Eu₃Pd₂Sn₂ in Pbcm
functional: r2SCAN meta-GGA
Sn 5s electron count per atom (filled states): 1.3
DOS-weighted average of E − E_F over occupied Sn 5s states: -7.53 eV
Sn 5p electron count per atom (filled states): 2.9
DOS-weighted average of E − E_F over occupied Sn 5p states: -2.10 eV

CrFe₅ in Cmmm
functional: r2SCAN meta-GGA
mean Bader basin volume V_Bader of Cr: 11.2 Å3
mean Bader basin volume V_Bader of Fe: 11.9 Å3

La₂CuGe in P2₁/m
functional: r2SCAN meta-GGA
mean Bader basin volume V_Bader of La: 26.3 Å3
mean Bader basin volume V_Bader of Cu: 22.8 Å3
mean Bader basin volume V_Bader of Ge: 29.9 Å3

NaAuI₆ in P1̄
functional: r2SCAN+rVV10
shortest Au–I bond length: 2.67 Å
I–I nearest-neighbor distance: 2.77 Å
shortest Na–I bond length: 3.18 Å

Cs₂RbFeCl₆ in Fm3̄m
functional: r2SCAN+U+rVV10
heat of formation: -1.84 eV/atom

GaBi in P2₁/m
functional: r2SCAN+rVV10
stiffness matrix element C11: 96.0 GPa
stiffness matrix element C12: 33.9 GPa
stiffness matrix element C13: 26.9 GPa
stiffness matrix element C22: 95.9 GPa
stiffness matrix element C23: 46.9 GPa
stiffness matrix element C33: 65.1 GPa

Cu₂NiGe in I4/mmm
functional: r2SCAN meta-GGA
Re ε_r at 633 nm wavelength: -10
imaginary part of the dielectric function at 633 nm: 15

HgCrCl₂ in C2/m
functional: r2SCAN+U+rVV10
V/N: 25.3 Å3/atom

Cs₂Li₂RhO₄ in Immm
functional: r2SCAN meta-GGA
magnetic moment per atom: 0.00 μB per atom

ScTe₂ in C2/m
functional: r2SCAN+rVV10
solar energy absorption of an opaque layer: 57 %
daylight transmission at 10 nm thickness: 25 %
hyperbolic bandwidth: 0.00 eV
mean ε2 over 800–2500 nm (interband only, no Drude term): 8.4

SrOsCl₆ in R3̄m
functional: r2SCAN+SOC
remark: may be wrong, to judge by measurements
MCA constant: -60.8 MJ/m³
magnetic anisotropy ΔE: -74 meV per magnetic atom

CaMg2Pd in Cmcm
functional: r2SCAN meta-GGA
volume-specific absorption cross-section σ_abs/V of a small sphere in H₂O (400–700 nm): 34 μm²/μm³
volume-specific absorption cross-section σ_abs/V of a small sphere in H₂O (700–1350 nm): 3.1 μm²/μm³